First-principles data

Task: estimate the HSE06 on r²SCAN geometries result for a Ga atom (bonded to 4 O; 3.47 Å from the defect) at an O vacancy holding two H (charge 0; as two H on metals; the missing O was bonded to 3 In and 1 Ga; nearest metals Ga at 1.7 Å, In at 2.1 Å, In at 2.3 Å, In at 2.6 Å and Zn at 3.4 Å) in amorphous InGaZnO4 (remark: such values missed their lab check; a learned potential made the glass).
Answer: C_Q(⁷¹Ga) 26.6 MHz

Q: What does rev-vdW-DF2//r²SCAN+rVV10 give for the reaction O-H* + Mo(NtBu)2(NMe2)2 → O-Mo(NtBu)2(NMe2)* + HNMe2 (Mo(NtBu)2(NMe2)2 = bis(tert-butylimido)bis(dimethylamido)molybdenum) at a full inhibitor layer of acetic acid (bound by AcOH + OH* → C2H3O2* + H2O; 3.4 per nm²) on a-SiO2 (4.1 OH/nm²) (cell footprint 1.45 nm²) (remark: not checked against measurements; one patch of a glass that a learned potential made; the slab has a lower form)?
A: The E(adsorbed products) − E(separated reactants) is -0.08 eV.